Simulation summary

crystal & space group & case & method & remark & result \\
\hline
Mo$_4$Nb$_3$ & #148 & substitutional Ta impurity at the Nb site (TaNb), 1 of 12 replaced & DFT-r2SCAN & - & cell length a 12.01 Å; c 5.558 Å; mean dopant–neighbour distance over the 8 closest atoms 2.785 Å; ΔV/V (per-atom volumes) -0.020 % \\
InSb3STe5 & Cm & sheet, 2 layers & PBEsol+D3 & - & calculated band gap 0.25 eV \\
Hf$_3$Rh$_2$Ta & #123 & - & PET-MAD-S 1.6 (machine-learned potential) & - & elastic stiffness constant C$_{44}$ 63.30 GPa; Poisson's ratio from the Hill-averaged bulk and shear moduli 0.370 \\
Mn$_5$NbV$_4$ (110) surface & #123 & t$_{film}$ = 8.1 Å & DFT-r2SCAN & doubtful & surface formation energy 2.04 J/m^2 \\
A15 Nb$_3$Sn & #223 & substitutional In impurity at the Nb site (InNb), 1 of 24 replaced & DFT-PBEsol & - & density of electronic states g(E) within roughly 0.4 eV on either side of the Fermi level 0.933 states/eV per atom \\
Au$_2$Ti & #139 & substitutional Si impurity at the Ti site (SiTi), 1 of 9 replaced & DFT-r2SCAN & - & density of electronic states g(E) within roughly 0.4 eV on either side of the Fermi level 0.511 states/eV per atom; spin polarization near the Fermi level 37.29 %; total spin moment per cell 4.568 Bohr magnetons; highest spin moment of any atom 0.533 Bohr magnetons \\
Fe$_2$MnPdTi$_4$ & #123 & - & DFT-r2SCAN & doubtful: it includes the strain energy of another functional's geometry & E$_{mix}$ (ref. Ti$_4$Mn$_3$Pd and Ti$_4$Fe$_3$Pd, both P4/mmm) -4.322 meV atom⁻¹ \\
SnSb3 & Pmm2 & As substituting for Sb (next to 2 Sb and 4 Sn), 1 in 24 & r2SCAN+SOC & doubtful: it includes the strain energy of another functional's geometry & substitutional energy -0.07 eV \\
K4SnPbSe2Te2 & Pm & - & DFT (LDA) & - & electron effective mass 0.35 m_e \\
PdRuSn$_2$Ta$_2$ & #122 & - & DFT-PBEsol & - & elastic stiffness constant C$_{44}$ 75.17 GPa; max. Γ phonon freq. (computed cell) 239.8 1/cm; Poisson's ratio from the Hill-averaged bulk and shear moduli 0.324; aggregate compressional wave velocity V$_P$ 4.796 km/s; transverse sound velocity v$_t$ of the polycrystalline aggregate 2.446 km/s; θ$_D$^el 303.6 K \\
Cu$_2$MgPtSc$_4$ (10-10) surface & #166 & t$_{film}$ = 6.7 Å & DFT-PBEsol & - & surface formation energy 1.45 J/m^2 \\
BaLaP$_2$Pd$_2$ (11-20) surface & #164 & t$_{film}$ = 10.5 Å & DFT-HSE06 & - & density of electronic states g(E) within roughly 0.2 eV on either side of the Fermi level 0.309 states/eV per atom \\
Bi4As4Se8Te3S & Pm & - & MACE-MPA-0+D3(BJ) (machine-learned potential) & - & bulk elastic modulus 33 GPa \\
Au$_4$Nb (10-11) surface & #166 & t$_{film}$ = 10.0 Å & MACE-MPA-0 (machine-learned potential) & - & surface formation energy 1.03 J/m^2 \\
BeCl$_6$GeKNa & #146 & - & DFT-HSE06 & - & E$_{mix}$ (ref. K$_2$BeGeCl$_6$ and Na$_2$BeGeCl$_6$, both R3) 5.692 meV atom⁻¹ \\
InMgPt$_2$ & #139 & neutral Mg vacancy defect (VMg), 32-atom supercell & DFT-PBEsol & - & density of electronic states g(E) within roughly 0.4 eV on either side of the Fermi level 0.265 states/eV per atom \\
AlCo$_2$Si$_2$ & #164 & substitutional Be impurity at the Si site (BeSi), 16.7% Be-doped & vdW-DF3-opt2 & - & density of electronic states g(E) within roughly 0.4 eV on either side of the Fermi level 0.529 states/eV per atom \\
BaNiGe & Cmce & (001) surface, 11.6 Å film & optPBE-vdW & doubtful: it includes the strain energy of another functional's geometry & surface formation energy 1.05 J/m^2 \\
ordered Mg$_{0.2}$Hg$_{0.4}$Zn$_{0.4}$Te (11-20) surface & #160 & t$_{film}$ = 6.7 Å & AM05 & - & ionization energy 5.17 eV \\
Mg2Au4AgAl & R-3m & neutral Mg-on-Al antisite, 32-atom cell, from the pure elements & vdW-DF2 & doubtful: it includes the strain energy of another functional's geometry & E$_f$ -0.43 eV \\
HfTaGa & Ima2 & - & DFT-PBEsol & - & bulk elastic modulus 165 GPa \\
LaMg$_2$Zn$_2$ (100) surface & #139 & t$_{film}$ = 4.3 Å & PET-OMat-S (machine-learned potential) & - & surface formation energy 0.82 J/m^2 \\
Ba$_2$BiNbO$_6$ (010) surface & #12 & t$_{film}$ = 12.0 Å & r2SCAN+rVV10 & - & surface formation energy 0.74 J/m^2 \\
CP$_2$Sc$_4$ & #55 & - & SCAN+rVV10 & - & density of electronic states g(E) within roughly 0.4 eV on either side of the Fermi level 0.611 states/eV per atom \\
Al$_2$GaPSb$_2$ & #156 & substitutional S impurity at the P site (SP) (next to 3 Al and 1 Ga), 1 of 6 replaced & CAM-B3LYP & doubtful & total spin moment per cell 0.500 Bohr magnetons; highest spin moment of any atom 0.028 Bohr magnetons \\
ordered Rb$_{1.5}$K$_{0.5}$AuSb & #6 & substitutional Na impurity at the Rb site (NaRb) (site 1 of 3), 1 of 12 replaced & r2SCAN+SOC & doubtful: it includes the strain energy of another functional's geometry & substitutional energy 0.39 eV \\
palmierite-type O$_8$Sr$_3$V$_2$ & - & substitutional Rh impurity at the Sr site (Rh$_\text{Sr}$) (10-fold site), 1 of 6 replaced & r2SCAN+D3(BJ) & - & total spin moment per cell 3 Bohr magnetons \\
MnPd4Al5 & P4/mmm & (110) surface, 4.3 Å film & DFT-r2SCAN & - & magnetic moment 0.42 μB/atom \\
Br$_4$Cl$_2$PdRb$_2$ (101) surface & #139 & t$_{film}$ = 11.8 Å & DFT-HSE06 & - & surface formation energy 0.06 J/m^2 \\
GeLa$_3$S$_2$ (11-20) surface & #164 & t$_{film}$ = 4.2 Å & r2SCAN+SOC & doubtful: it includes the strain energy of another functional's geometry & surface formation energy 1.01 J/m^2 \\
Cu$_4$S$_4$Zr (001) surface & #121 & t$_{film}$ = 16.0 Å & DFT-PBEsol & - & ionization energy 5.81 eV \\
BiInMg$_2$ & #59 & substitutional Hg impurity at the In site (HgIn), 1 of 8 replaced & DFT-r2SCAN & doubtful: the cells may differ in a second way, such as a distortion that only some of them made, so their differences needn't come from the stated change & cell length a 5.319 Å; lattice parameter b 7.136 Å; c 5.274 Å; mean dopant–neighbour distance over the 12 closest atoms 3.302 Å \\